DFT results

Mn4Pt4BiSb3 (P-43m) was studied in HSE06, where its ΔH_f equals -0.7 eV/atom. V2NbFe intermetallic (Fm-3m) was studied in HSE06, where its ΔH_f equals 0.3 eV/atom. Within PBEsol, NbPt3 (I4/mmm) is found to have a ΔH_f of -0.7 eV/atom. Within r²SCAN+rVV10, LaHBrI (P63mc) is found to have a ΔH_f of -1.9 eV/atom.